strontium carbonate (P2_1/m, No. 11) by r²SCAN shifted to the HSE06 gap => refractive index at long wavelengths 1.62, electronic permittivity 2.63, refractive index at 589 nm 1.63, birefringence at long wavelengths 0.167, birefringence at 589 nm 0.175, Abbe number 69 [measured: SrCO3 (aragonite type, Pnma): refractive index = 1.62 (average over the principal directions); SrCO3 (strontianite, Pnma): size of the birefringence = 0.148 (at 589 nm, gamma minus alpha)]
C7H12ClO6P (P-1, No. 2) by r²SCAN+rVV10 shifted to the HSE06 gap => refractive index at long wavelengths 1.68, electronic permittivity 2.82, refractive index at 589 nm 1.70, birefringence at long wavelengths 0.148, birefringence at 589 nm 0.164, Abbe number 41
AtBi2O4Y (P4/mmm, No. 123) by r²SCAN shifted to the HSE06 gap + SOC => refractive index at long wavelengths 2.83, electronic permittivity 8.02, refractive index at 589 nm 2.82, birefringence at long wavelengths 0.320, birefringence at 589 nm 0.054, onset of direct absorption at 1 per μm 0.76 eV
C16H11ClN2O4 (P-1, No. 2) by r²SCAN+rVV10 shifted to the HSE06 gap => refractive index at long wavelengths 1.89, electronic permittivity 3.56, refractive index at 589 nm 1.97, birefringence at long wavelengths 0.605, birefringence at 589 nm 0.725, Abbe number 13
Cl4NpO (I4/m, No. 87) by r²SCAN+rVV10 shifted to the HSE06 gap => refractive index at long wavelengths 2.16, electronic permittivity 4.69, refractive index at 589 nm 2.38, birefringence at long wavelengths 0.190, birefringence at 589 nm 0.273, onset of direct absorption at 1 per μm 2.79 eV
O5Ti4 (I4/m, No. 87) by r²SCAN+U shifted to the HSE06 gap => refractive index at long wavelengths 3.21, electronic permittivity 10.3, refractive index at 589 nm 3.55, birefringence at long wavelengths 1.209, birefringence at 589 nm 0.867, onset of direct absorption at 1 per μm 1.53 eV
Br6Li2PbSr (R3, No. 146) by r²SCAN+rVV10 shifted to the HSE06 gap => refractive index at long wavelengths 1.94, electronic permittivity 3.78, refractive index at 589 nm 2.00, birefringence at long wavelengths 0.038, birefringence at 589 nm 0.043, Abbe number 22
Ba2Be2O6U (R-3m, No. 166) by r²SCAN+U shifted to the HSE06 gap => refractive index at long wavelengths 1.92, electronic permittivity 3.69, refractive index at 589 nm 1.96, birefringence at long wavelengths 0.013, birefringence at 589 nm 0.014, onset of direct absorption at 1 per μm 2.94 eV